Simulation summary

r²SCAN gives a substitutional chromium dopant in diamond (carbon) (charge -1, 1 unpaired electron) (remark: rough, as its electronic state depends on the k-points) a Cr–C distance to the 4 nearest C neighbors of 1.77 Å and a stretching force constant between chromium and each of its 4 nearest carbon atoms of 28.1 eV/Å².